Calculated properties

Within DFT (PBEsol), ScBP2 in Amm2 (using the ScBAs2 cell parameters) is found to have a mean nearest-neighbour distance of 2.095 Å and a P-site bond distance averaged over the first neighbor shell of 1.954 Å.